substitutional H at a lattice site 2.2 Å below the stepped Rh(211) surface, H displaced to one side of the vacant site, energy includes forming the vacancy; r2SCAN+rVV10 on rescaled rev-vdW-DF2 geometries (remark: the same calculation in rev-vdW-DF2 missed its lab check on pure metals; the slab may have a lower magnetic state); E_f(H_Rh) with μ_H = ½ E(H2, g) and μ_Rh from bulk Rh: 0.84 eV; segregation energy relative to the equivalent site 4.5 Å below the surface (negative if this site is favored): -0.94 eV
substitutional Sc on the Rh site 0.5 Å below the Si-terminated (011) surface of MnP-type RhSi, c > a > b cell setting, Sc does not stay on the site when relaxed; BEEF-vdW on rescaled rev-vdW-DF2 geometries (remark: the same calculation in rev-vdW-DF2 missed its lab check on pure metals); substitutional energy of Sc at the Rh site (μ_Sc and μ_Rh from the pure solids): 0.46 eV; segregation energy relative to the equivalent site 3.3 Å below the surface (negative if this site is favored): -0.41 eV